(10$\bar{1}$0) surface of fluorinated wurtzite-type ZnO, 11.9 F atoms/nm², reaction Zn(THF)* + 2 F* → Zn vacancy + ZnF2(THF)(g) at a top Zn atom (originally bonded to 4 F and 1 O), 1.34 nm² cell by r2SCAN+rVV10 (remark: not checked against measurements; the surface is metastable, as it has a lower form) => etch product desorption energy 2.98 eV
HfF4(100), reaction Hf(CH3)3* + F* → Hf vacancy + HfF(CH3)3(g) at a top Hf atom (originally bonded to 6 F), 1.52 nm² cell by r2SCAN+rVV10 (remark: not checked against measurements) => etch product desorption energy 2.77 eV
(10$\bar{1}$4) facet of CoCl$_2$, reaction Co(C2H5)* + Cl* → Co vacancy + CoCl(C2H5)(g) at a top Co atom (originally bonded to 5 Cl), 1.49 nm² cell by HSE06-D3(BJ)//r2SCAN+rVV10 (remark: not checked against measurements; another spin state is close in energy; its electronic state is in doubt) => etch product desorption energy 1.73 eV
Cu(111) with an adatom, reaction Cu(hfac)2* → Cu(hfac)2(g) at the added Cu atom (originally bonded to 3 Cu), 1.37 nm² cell by RPBE//r2SCAN+rVV10 (remark: not checked against measurements; a state may be metastable; crowded by its periodic images) => etch product desorption energy -0.87 eV